Simulation summary

ZrZnPbAl (space group Pmmm), -2.4% biaxial strain in the (001) plane | r2SCAN meta-GGA | d_max from Pb to its first coordination shell 3.080 Å | strain perpendicular to the (001) plane 2.746 %
Pb3SnS2Se2 (space group Pmm2), +1% uniaxial strain along [100] | HSE06 hybrid DFT | d_max from Pb to its first coordination shell 3.183 Å
SnGePb4 (space group Cm, #8), 2 GPa | r2SCAN meta-GGA | d_max from Pb to its first coordination shell 2.961 Å | ΔV/V0 -4.982 %
Sn3Pb4S7 (space group Imm2, #44) | r2SCAN meta-GGA | d_max from Pb to its first coordination shell 3.015 Å
Pb4Cd2Te5Se (space group C2/m), -3% biaxial strain in the (001) plane | r2SCAN meta-GGA | d_max from Pb to its first coordination shell 3.300 Å | strain perpendicular to the (001) plane 3.063 %